hexagonal InB$_{5}$N$_{6}$ in P-62m was studied in HSE06 hybrid DFT, where its computed band-gap energy equals 4.42 eV.
As measured, Sn (Fd-3m) has a Debye temperature of 210 K (gray). As measured, Sn (I41/amd) has a Vickers hardness of 7.2 kgf/mm² (polycrystal, 99.8% Sn, cast) and a longitudinal speed of sound of 3.32 km/s (293 K, isotropic solid). As measured, Sn (β-Sn (white), I41/amd) has a transverse speed of sound of 1650 m/s (293 K). alpha-Sn was studied in WC, where its estimated Vickers hardness (empirical correlation) equals 3.307 GPa, its aggregate compressional wave velocity V$_{P}$ equals 3.556 km/s, its isotropic aggregate V$_{S}$ equals 1.964 km/s and its elastic Debye temperature θ$_{D}$ equals 199.7 K.
rhombohedral WRe in R-3m (P = 16 GPa) was studied in PBE+SOC, where its density of states N(E) averaged over approximately E$_{F}$ ± 0.2 eV equals 0.899 states/eV per atom.
triclinic Na$_{7}$LiB$_{4}$O$_{10}$ in P1 was studied in DFT (PBE), where its lattice parameter a equals 6.437 Å, its unit cell dimension b equals 6.524 Å, its unit-cell edge length c equals 6.710 Å, its density equals 2.421 g/cm3, its mean nearest-neighbor separation equals 1.708 Å and its shortest Li–neighbor distance in the first coordination shell equals 2.015 Å.
TaCu in R-3m was studied in PET-OMat-S (machine-learned potential), where its volume equals 15.6 Å^3/atom.
Within DFT (PBEsol), a 2D sheet of HfZrSe$_{4}$ (fixed HfZrS$_{4}$ cell) is found to have a work function φ of 5.21 eV.
Within PET-OMAD-S (machine-learned potential), tetragonal Al$_{5}$P$_{4}$As in I-4m2 is found to have a volume of 20.9 Å^3/atom.
Within DFT (PBEsol), hcp Y is found to have a lowest optical phonon frequency at Γ (imaginary shown as negative) of 89.70 cm^-1.